| formula | symmetry | case | method | remark | result |
|---|---|---|---|---|---|
| TiRuNiAl intermetallic | P4mm, #99 | keeping the TiRuRhAl lattice | LDA | - | density of states within about 0.2 eV of the Fermi energy 0.563 states/eV per atom; average band velocity magnitude at EF 2.984 10⁵ m/s |
| Ta4NiCo intermetallic | I422, #97 | - | HSE06 | - | lowest zone-center optical phonon frequency (negative if imaginary) -36.38 1/cm |
| W4Cr intermetallic | I4/m, #87 | - | PBEsol | - | mean atomic volume 14.9 Å³ per atom |
| Cd3ZnSe2Te2 | P3m1 | - | Stillinger-Weber (force field) | - | mean atomic volume 29.4 Å³ per atom |
| Hf3Fe2Ni intermetallic | P4/mmm, #123 | +3% uniaxial deformation along [100] | MACE-MPA-0 (machine-learned potential) | - | strain energy 7.747 meV atom⁻¹; uniaxial normal stress (compression negative) 5.278 GPa |
| Nb3Ru intermetallic | Immm, #71 | - | r2SCAN | - | electron-phonon coupling strength λ 0.337; mean free path le of conduction electrons at 300 K 10.90 nm |
| Ag4Cu | Immm | - | PBEsol | - | density of states within about 0.2 eV of the Fermi energy 0.254 states/eV per atom |
| Ag2 B2 S3 Se1 | C2, #5 | - | MGGAC | - | effective mass of electrons 0.37 m₀ |
| zirconium tin oxide ZrSn2O6 | P-31m, #162 | - | PBEsol | - | formation energy per atom -2.24 eV per atom |
| Y4PdZn | P4/mmm | - | HSE06 | - | calculated bandgap 0.00 eV |
| Mo2TiSe6 | C2/m | - | rev-vdW-DF2 | - | mean atomic volume 21.6 Å³ per atom |
| Mg2 Se1 Te3 Zn2 | R3m, #160 | -2% uniaxial deformation along [11-20] | AM05 | - | strain energy 2.298 meV atom⁻¹; uniaxial normal stress (compression negative) -1.146 GPa |
| ScTiZr6Cu4 intermetallic | I4mm, #107 | (001) biaxial strain, ε∥ = +2.4%, ε⊥ = 0 | r2SCAN | - | mean nearest-neighbour distance 2.857 Å; shortest Sc–neighbor distance in the first coordination shell 2.756 Å; longest Sc–X distance (X = first-shell neighbor) 2.756 Å |
| lead germanide Pb3Ge11 | R3m, #160 | - | r2SCAN | doubtful; metallic, and in good metals electrons carry most of the heat; the lattice part leaves out scattering by electrons, so may be too high | lattice thermal conductivity in the c direction at 300 K 5.093 W/(m K) |
| lead silver sulfide PbAg2S2 | P-3m1, #164 | keeping the BaAg2S2 lattice | HSE06 | - | calculated bandgap 1.15 eV |
| scandium indium aluminum nitride Sc2InAlN4 | P3m1, #156 | - | PET-OMAD-S (machine-learned potential) | - | stiffness matrix element C44 50.69 GPa; Poisson's ratio (Voigt–Reuss–Hill average) 0.355; longitudinal sound velocity vl (polycrystalline) 6.842 km s⁻¹; polycrystalline transverse sound velocity 3.240 km s⁻¹; ΘD (elastic) 455.8 K |